## beta1-NiZn in P4/mmm, tetragonal
PBE results
mean density of states in a window of roughly ±0.2 eV centred on E_F: 0.296 states/eV per atom
average band velocity magnitude at E_F: 7.784 10⁵ m/s